{"compound": "BaSr9Be4Ti2N12", "space_group": "No. 129", "method": "r²SCAN", "surface energy weighted by Wulff facet area fractions [J m-2]": 0.61, "surface area fraction of the dominant form on the equilibrium crystal shape [%]": 51, "flatness of the equilibrium crystal habit": 2.19, "elongation of the equilibrium crystal shape": 1, "ECS sphericity": 0.77, "ΔE_f (5 nm particle) [eV/atom]": -1.046}
{"compound": "Zr6Pb3C4", "space_group": "No. 187", "method": "r²SCAN", "mass per unit volume [g/cm^3]": 8.68, "energy relative to competing phases [meV per atom]": 15, "atomisation energy per atom [eV/atom]": 6.43, "electronic density of states at the Fermi level N(E_F) [per eV per atom]": 0.31}
{"compound": "Fe2O3", "space_group": "No. 12", "measured": "Fe2O3 (corundum, R-3c): smallest direct gap = 2.58 eV (photoelectrochemical spectral response); Fe2O3 (α (hematite), R-3c): density = 5.26 g/cm³", "method": "HSE06", "calculated min. direct gap [eV]": 3.20, "mass per unit volume [g/cm^3]": 4.81, "energy relative to competing phases [meV per atom]": 29}
{"compound": "NiGa2", "space_group": "No. 229", "method": "r²SCAN", "mass per unit volume [g/cm^3]": 7.71, "energy relative to competing phases [meV per atom]": 111, "atomisation energy per atom [eV/atom]": 3.70, "electronic density of states at the Fermi level N(E_F) [per eV per atom]": 0.31}
{"compound": "HoNi4Zn", "space_group": "No. 216", "method": "r²SCAN", "enthalpy of formation [eV/atom]": -0.38}
{"compound": "Sr8Bi3SbO18", "space_group": "P-1", "method": "r²SCAN", "mass per unit volume [g/cm^3]": 6.34, "energy relative to competing phases [meV per atom]": 11, "atomisation energy per atom [eV/atom]": 4.77}
{"compound": "Zr2O3Se", "space_group": "No. 4", "method": "r²SCAN", "net magnetic moment μ [μB per atom]": 0.00}
{"compound": "KNb2O5", "space_group": "C2/m", "method": "r²SCAN", "volume per atom [Å³ per atom]": 13.4}